Simulation summary

A (1 1 -2)-oriented surface of monoclinic Mg7Au2In (C2/m, monoclinic) (slab: large) was studied in BEEF-vdW, on RPBE's structures, where its ΔE_ads of Cl* (DFT, BEEF-vdW) equals -2.11 eV. Within BEEF-vdW, on RPBE's structures, the (100) surface of Mg3InN (Pm-3m) is found to have a ΔE_ads of Cl* (DFT, BEEF-vdW) of -2.41 eV.